formula & case & method & remark & ¹¹⁵In NMR quadrupolar coupling parameter C_Q [MHz] & asymmetry η_Q of the quadrupole coupling tensor \\
\hline
amorphous-phase InGaZnO₄ & In atom (bonded to 5 O; 3.24 Å from the defect) at an O vacancy (charge +2; the missing O was bonded to 2 Ga and 1 Zn; nearest metals Ga at 2.1 Å, Zn at 2.2 Å, Ga at 2.6 Å, Zn at 3.0 Å and In at 3.2 Å) & r2SCAN & such values missed their lab check, which had only other elements; a learned potential made the glass & 155 & 0.64 \\